Simulation summary

Ga5AsNSb3 (space group Cm) / AM05 (remark: doubtful: it includes the strain energy of another functional's geometry) / energy of mixing from Ga5As2Sb3 and Ga5N2Sb3 in the Cm structure: 2.201 meV/atom